m-HfO2, Ag in an interstitial position, charge 0, spin 1/2, about C1 symmetry, nucleus: Hf with 7 O at 2.06 to 2.27 Å and 1 Ag at 2.75 Å, 2.75 Å from the atom with the most spin | DD-PBE0 on HSE06 geometries (remark: hardly checked against measurements for such a metal; this charge is never the stable one; the orbital term is left out, and may be large; the isotropic part lacks core polarization) | isotropic hyperfine coupling constant of ¹⁷⁷Hf: 6.37 MHz | dipolar ¹⁷⁷Hf hyperfine coupling constant T (A∥ = a_iso + 2T): 4.67 MHz
tetragonal HfSiO4 (I41/amd, No. 141), B on the Si site next to Ti on the Hf site, charge 0, spin 1/2, about Cs symmetry, nucleus: Hf with 8 O at 2.09 to 2.31 Å, 2.31 Å from the atom with the most spin | r2SCAN on HSE06 geometries (remark: hardly checked against measurements for such a metal; a lower, rearranged state exists; the isotropic part lacks core polarization) | isotropic hyperfine coupling constant of ¹⁷⁷Hf: -14.5 MHz | dipolar ¹⁷⁷Hf hyperfine coupling constant T (A∥ = a_iso + 2T): -0.60 MHz